Computed values

We ran DFT-PBEsol on Ti3Fe5 in Im-3m (-2% biaxial strain in the (001) plane) and found that its volume is 12 Å^3/atom.

When Ni3Al4 in C2/m (+0.75% shear strain between [001] and [010]) is calculated with EAM (force field), the strain energy per atom is 0.118 meV per atom and the τ_shear is 0.363 GPa.

When AgCuPdSn in F-43m (on the lattice of AgCuNiSn) is calculated with LDA (VWN), the computed VBM–CBM gap is 0.0 eV.

When PbHgSSe in R3m is calculated with rev-vdW-DF2, the volume is 32 Å^3/atom.

When AlCl3 in C2/m is calculated with GW (G₀W₀@PBEsol), the computed VBM–CBM gap is 7.8 eV.

When Ag in R-3m (+3% uniaxial strain along [1-100], other dimensions held) is calculated with DFT (LDA) (remark: doubtful), the strain energy per atom is 8.522 meV per atom.

When rock-salt HfC (at 5 GPa) is calculated with DFT-PBEsol, the density of electronic states g(E) within roughly 0.2 eV on either side of the Fermi level is 0.143 states/eV per atom, the orientationally averaged unscreened plasma frequency is 3.545 eV and the ρ0λ averaged over transport directions is 27.05 10⁻¹⁶ Ω m².

We ran DFT-PBEsol on ordered CdS0.4Se0.2Te0.4 in R3m (-0.75% uniaxial strain along [0001]) and found that its volume is 29 Å^3/atom.